{"compound": "C15 TiCr2", "system": "Ga on the Ti site, 1 in 8", "method": "r²SCAN", "substitution energy [eV]": 0.61}
{"compound": "BaYB12", "space_group": "P4/mmm", "system": "Ga substituting for B (site 1 of 3), 1 in 24", "method": "GGA-PBEsol", "substitution energy [eV]": 2.53}
{"compound": "HgZn2Te3", "space_group": "Cm", "system": "Bi substituting for Te (site 1 of 6), 1 in 18", "method": "GGA-PBEsol", "substitution energy [eV]": 1.38}
{"compound": "ZrZn3", "space_group": "No. 221", "system": "W on the Zr site, 1 in 8", "method": "HSE", "substitution energy [eV]": 1.59}
{"compound": "Ba2HgSbBi", "space_group": "Cmc21", "system": "Se substituting for Sb, 1 in 6", "method": "PET-OMat-S (machine-learned potential)", "substitution energy [eV]": -1.52}
{"compound": "Zr3VN4", "space_group": "No. 166", "system": "Bi on the vanadium site, 1 in 4", "method": "PET-OMat-S (machine-learned potential)", "substitution energy [eV]": 5.88}
{"compound": "rhombohedral Bi", "space_group": "R-3m", "system": "Ag substituting for Bi, 1 in 32", "method": "DFT-LDA", "remark": "doubtful", "substitution energy [eV]": 1.17}
{"compound": "Cu3SbSe4", "space_group": "No. 121", "system": "Bi on the Cu site (site 2 of 2), 1 in 24", "method": "GGA-PBEsol", "substitution energy [eV]": 1.01}
{"compound": "YAlGeO5", "space_group": "No. 55", "system": "Cd on the Al site, 1 in 4", "method": "r²SCAN", "remark": "doubtful", "substitution energy [eV]": 8.36}
{"compound": "Ti2Zn5Sn", "space_group": "No. 55", "system": "Cd on the Zn site (site 3 of 3), 1 in 20", "method": "HSE", "substitution energy [eV]": 0.47}
{"compound": "Ba2ZnSi2O7", "space_group": "No. 15", "system": "S on the O site (site 4 of 4), 1 in 14", "method": "HSE", "substitution energy [eV]": 3.11}
{"compound": "chalcopyrite CuBS2", "system": "Rh on the Cu site, 1 in 8", "method": "r²SCAN", "substitution energy [eV]": 1.49}
{"compound": "bcc Fe", "space_group": "No. 229", "system": "W on a lattice site, 1 in 32", "method": "r2SCAN+rVV10", "substitution energy [eV]": 0.50}
{"compound": "MgCd5Se2Te4", "space_group": "P3m1", "system": "Sb substituting for Te (site 3 of 4), 1 in 12", "method": "GGA-PBEsol", "substitution energy [eV]": 2.08}
{"compound": "Ti6MoFe", "space_group": "I4/mmm", "system": "Nb substituting for Mo, 1 in 4", "method": "PET-MAD-S 1.6 (machine-learned potential)", "substitution energy [eV]": 0.95}
{"compound": "ordered Sc0.8Ga0.2N", "space_group": "No. 139", "system": "Ti on the Sc site (site 2 of 2), 1 in 20", "method": "GGA-PBEsol", "substitution energy [eV]": 0.09}
{"compound": "Zr2Co12P7", "space_group": "P-6", "system": "Sc substituting for Zr (18-fold site), 1 in 4", "method": "HSE", "remark": "doubtful: it includes the strain energy of another functional's geometry", "substitution energy [eV]": 0.20}
{"compound": "L12 AuCu3", "system": "Pt on the Au site, 1 in 8", "method": "HSE", "remark": "doubtful", "substitution energy [eV]": -0.68}
{"compound": "beta-Nb2C", "system": "In on the Nb site, 1 in 18", "method": "SCAN+rVV10", "remark": "doubtful: it includes the strain energy of another functional's geometry", "substitution energy [eV]": 3.15}
{"compound": "Hf2S", "space_group": "No. 194", "system": "Re on the Hf site, 1 in 16", "method": "HSE", "substitution energy [eV]": 2.05}
{"compound": "KInCl3", "space_group": "No. 146", "system": "Ga on the In site (site 1 of 2), 1 in 8", "method": "GGA-PBEsol", "substitution energy [eV]": 0.23}
{"compound": "Rb2SrCdAs2", "space_group": "No. 115", "system": "Ga on the Cd site, 1 in 4", "method": "r2SCAN+D3(BJ)", "substitution energy [eV]": 0.83}
{"compound": "Y2Zr2O7", "space_group": "C2/m", "system": "N substituting for O (4-fold site), 1 in 21", "method": "GGA-PBEsol", "substitution energy [eV]": 5.62}
{"compound": "ZrMoSe3Te", "space_group": "No. 156", "system": "S on the Se site (site 3 of 3), 1 in 12", "method": "PET-OMat-S (machine-learned potential)", "remark": "doubtful: it includes the strain energy of another functional's geometry", "substitution energy [eV]": -0.46}
{"compound": "MgIn2", "space_group": "I4/mmm", "system": "Ag substituting for Mg, 1 in 9", "method": "PET-OMat-S (machine-learned potential)", "substitution energy [eV]": 0.18}
{"compound": "MnAl12", "space_group": "No. 204", "system": "Zn on the Mn site, 1 in 4", "method": "r²SCAN", "substitution energy [eV]": 2.27}
{"compound": "MgCd3Sn2O8", "space_group": "No. 44", "system": "In on the Sn site, 1 in 4", "method": "r²SCAN", "substitution energy [eV]": 1.75}
{"compound": "BaZnSn2", "space_group": "No. 15", "system": "Au on the Zn site, 1 in 8", "method": "r2SCAN+D3(BJ)", "substitution energy [eV]": -0.51}
{"compound": "ordered In0.625Al0.375Sb", "space_group": "No. 38", "system": "Ge on the Sb site (site 4 of 6), 1 in 16", "method": "DFT-LDA", "substitution energy [eV]": 0.77}
{"compound": "Y3Au2Al3", "space_group": "P31m", "system": "Ni substituting for Au, 1 in 6", "method": "GGA-PBEsol", "substitution energy [eV]": 0.79}
{"compound": "NaLiPo", "space_group": "No. 129", "system": "Zn on the Li site, 1 in 8", "method": "r2SCAN+SOC", "substitution energy [eV]": 2.31}
{"compound": "B11 TiAg", "system": "Zr on the Ti site, 1 in 16", "method": "r2SCAN-L", "remark": "doubtful: it includes the strain energy of another functional's geometry", "substitution energy [eV]": 0.13}